Computed values

* CH5ClNO3PZn [P21/c]: r2SCAN+rVV10 u_rms(Zn) along a at 298 K 0.126 Å, RMS atomic displacement (Zn, b axis, 298 K) 0.120 Å, r.m.s. amplitude of thermal vibration of Zn along the c-axis at T = 298 K 0.121 Å, u_rms(C) along a at 298 K 0.125 Å, RMS atomic displacement (C, b axis, 298 K) 0.110 Å, r.m.s. amplitude of thermal vibration of C along the c-axis at T = 298 K 0.137 Å
* La3CuO2S3 [Pnma]: DFT (r2SCAN) u_rms(O) along a at 298 K 0.082 Å, RMS atomic displacement (O, b axis, 298 K) 0.079 Å, r.m.s. amplitude of thermal vibration of O along the c-axis at T = 298 K 0.089 Å, u_rms(S) along a at 298 K 0.084 Å, RMS atomic displacement (S, b axis, 298 K) 0.090 Å, r.m.s. amplitude of thermal vibration of S along the c-axis at T = 298 K 0.091 Å
* Sr3MgIrO6 [R-3c]: DFT (r2SCAN) r.m.s. amplitude of thermal vibration of Sr along the c-axis at T = 298 K 0.076 Å, u_rms of Sr perpendicular to c at 298 K 0.075 Å, r.m.s. amplitude of thermal vibration of Mg along the c-axis at T = 298 K 0.070 Å, u_rms of Mg perpendicular to c at 298 K 0.084 Å, r.m.s. amplitude of thermal vibration of Ir along the c-axis at T = 298 K 0.052 Å, u_rms of Ir perpendicular to c at 298 K 0.056 Å
* InAlN2 [Pna21]: DFT (r2SCAN) u_rms(N) along a at 298 K 0.066 Å, RMS atomic displacement (N, b axis, 298 K) 0.066 Å, r.m.s. amplitude of thermal vibration of N along the c-axis at T = 298 K 0.067 Å
* CaPtIn2 [Cmcm]: DFT (r2SCAN) u_rms(In) along a at 298 K 0.091 Å, RMS atomic displacement (In, b axis, 298 K) 0.098 Å, r.m.s. amplitude of thermal vibration of In along the c-axis at T = 298 K 0.085 Å
* Rb6OBr4 [R-3c]: r2SCAN+rVV10 r.m.s. amplitude of thermal vibration of Rb along the c-axis at T = 298 K 0.157 Å, u_rms of Rb perpendicular to c at 298 K 0.165 Å, r.m.s. amplitude of thermal vibration of O along the c-axis at T = 298 K 0.133 Å, u_rms of O perpendicular to c at 298 K 0.145 Å, r.m.s. amplitude of thermal vibration of Br along the c-axis at T = 298 K 0.165 Å, u_rms of Br perpendicular to c at 298 K 0.182 Å
* SrGaF5 [C2/c]: DFT (r2SCAN) u_rms(Sr) along a at 298 K 0.093 Å, RMS atomic displacement (Sr, b axis, 298 K) 0.092 Å, r.m.s. amplitude of thermal vibration of Sr along the c-axis at T = 298 K 0.092 Å, u_rms(Ga) along a at 298 K 0.089 Å, RMS atomic displacement (Ga, b axis, 298 K) 0.083 Å, r.m.s. amplitude of thermal vibration of Ga along the c-axis at T = 298 K 0.086 Å
* SrZnVF6 [P312]: r2SCAN+U r.m.s. amplitude of thermal vibration of F along the c-axis at T = 298 K 0.139 Å, u_rms of F perpendicular to c at 298 K 0.125 Å